Calculated properties

1. SrNiAlSi₂ in R-3m, rhombohedral: r²SCAN energy of formation -0.55 eV per atom
2. Ca₂CuZnSn₂ in P3m1, trigonal: r²SCAN energy of formation -0.52 eV per atom
3. NiCoSnS₄ in Pnma, orthorhombic: r2SCAN+rVV10 energy of formation -0.42 eV per atom
4. Sr5As2S2 in Pnma: r²SCAN energy of formation -1.80 eV per atom
5. BaAuGaSe₃ in Fdd2, orthorhombic: r²SCAN energy of formation -1.17 eV per atom
6. Zr₃C in P6₃/mmc, hexagonal: r²SCAN energy of formation -0.50 eV per atom
7. TiNb₂Al in Fm-3m, cubic: r²SCAN energy of formation -0.04 eV per atom
8. Na3Os3Mo5O24 in R3: r2SCAN+U energy of formation -1.74 eV per atom
9. Nb₅Ru₄B in P2/m, monoclinic: r²SCAN energy of formation -0.38 eV per atom
10. GeTaSe₄ in Pm, monoclinic: r2SCAN+rVV10 energy of formation -0.58 eV per atom
11. black dioptase (CuSiO₃): r2SCAN+U+rVV10 energy of formation -2.12 eV per atom
12. V₂NiPtSi₂ in Pmn2₁, orthorhombic: r²SCAN energy of formation -0.69 eV per atom
13. Na₂₁MgZr₁₂O₃₅(NO₂) in Pm, monoclinic: HSE energy of formation -2.59 eV per atom
14. Mg₂FePdGe₂ in P4/nmm, tetragonal: r²SCAN energy of formation -0.28 eV per atom
15. Cr₂GeO₅ in P4₁, tetragonal: r2SCAN+U energy of formation -2.16 eV per atom
16. MnTiO₃ in R3c, rhombohedral: r²SCAN energy of formation -2.79 eV per atom [measured: MnTiO3 (hexagonal, R-3): formation enthalpy = -1359 kJ/mol, or -2.817 eV/atom (298 K)]